Calculated properties

Within r2SCAN, rhombohedral iron rhodium (space group R-3m, No. 166) is found to have a net magnetization of 0.00 μB/atom. Experiment gives FeRh (CsCl-type, Pm-3m) a saturation moment per atom of 1.85 μB (polycrystal, 52.0 at.% Rh; high-temperature ferromagnetic phase, extrapolated to 0 K, magnetization). Within r2SCAN, monoclinic NiSi3 (nickel silicide) (space group P21/m, No. 11) is found to have an imaginary dielectric function ε2 (interband only) at 3 eV of 23 and an imaginary dielectric function ε2 (interband only) at 5 eV of 12. monoclinic Pt5Bi8I3 (platinum bismuth iodide) (space group C2/m, No. 12) was studied in r2SCAN+rVV10, where its total DOS at the Fermi energy calculated with SOC equals 0.29 per eV per atom. Within r2SCAN+rVV10, triclinic C11H18CdO10 (space group P-1, No. 2) is found to have an elastic tensor component C24 of -5.1 GPa, an elastic tensor component C25 of -4.7 GPa, an elastic tensor component C26 of 4.2 GPa, an elastic tensor component C34 of -1.9 GPa, an elastic tensor component C35 of -19.2 GPa and an elastic tensor component C36 of 0.0 GPa.